compound & space group & theory & states at the Fermi level [per eV per atom] \\
\hline
CaAuZn & No. 44 & r2SCAN & 0.50 \\